DFT-PBE gives Cr2OTeBr2 [No. 25] (remark: doubtful: it includes the strain energy of another functional's geometry) a formation energy of -0.66 eV per atom.

PBE+D3(BJ) predicts that TlGaSeTe [No. 164] has a formation energy of -0.21 eV per atom.

DFT-PBE predicts that TiMoCo2 [No. 225] has a formation energy of -0.09 eV per atom.

DFT-PBE predicts that BaCaCr2O6 [P4/mmm] (remark: not the ground state; doubtful: it includes the strain energy of another functional's geometry) has a formation energy of -2.43 eV per atom.

DFT-r2SCAN gives GeSn4C [No. 156] a formation energy of 0.77 eV per atom.

DFT-PBE predicts that LaCo3Sn7 [No. 167] has a formation energy of -0.18 eV per atom.

PET-OMat-S (machine-learned potential) gives Ti2TaMoCo8 [No. 156] a formation energy of -0.20 eV per atom.

PET-OMAD-S (machine-learned potential) gives Ta4BC [P4/mcc] a formation energy of -0.40 eV per atom.

PET-OMat-S (machine-learned potential) predicts that Ni4AgCuBi2 [No. 6] (remark: doubtful: it relaxed to a cell whose proportions differ from the given one's by over 8%) has a formation energy of 0.18 eV per atom.

AM05 gives LiPdGa2 [Pm-3m] (remark: doubtful: it includes the strain energy of another functional's geometry) a formation energy of -0.47 eV per atom.

SevenNet-0 (machine-learned potential) gives Cd4ZnO5 [No. 166] a formation energy of -1.08 eV per atom.

DFT-PBEsol gives Zr2TiNbN4 [No. 47] (remark: doubtful) a formation energy of -1.74 eV per atom.

DFT (LDA) predicts that Ga6AsSb5 [No. 8] (remark: doubtful: it includes the strain energy of another functional's geometry) has a formation energy of -0.16 eV per atom.

DFT-PBE gives Tl2PBr [No. 123] a formation energy of -0.05 eV per atom.

vdW-DF2 predicts that HgPbSe2 [P4/mmm] has a formation energy of -0.39 eV per atom.

DFT-PBE predicts that HoNi4P2 [No. 136] has a formation energy of -0.84 eV per atom.